Formula	Space group	Case	Functional	Result
defect chalcopyrite HgGa2S4	I-4	+1.5% biaxial strain in the (001) plane	PBEsol	static permittivity 11.8
InGaSSe	P3m1	+1.5% biaxial strain in the (0001) plane	PBE+D3(BJ)	volume 25.7 Å³ per atom